Q: What does CAM-B3LYP give for rhombohedral RbBaSrO6I [R3]?
A: The calculated minimum direct band gap is 7.031 eV.

Task: estimate the DFT-HSE06 result for hexagonal Nb-Ga compound Nb2Ga [P-62m].
Answer: DOS near EF (about ±0.2 eV) 0.424 states/eV per atom

Q: What does DFT (LDA) give for tetragonal copper chromium sulfide Cu2CrS4 [P-42m] (remark: doubtful: the gap is so narrow that the bands may be inverted)?
A: The direction-averaged hole mass mh (harmonic mean) is 0.739 m_0.

Q: What does DFT-r2SCAN give for monoclinic Pd-Pt-Au-Cu compound PdPtAuCu2 [Cm]?
A: The average bond length from Pd to its 12 closest atoms is 2.726 Å and the average bond length from Pt to its 12 closest atoms is 2.725 Å.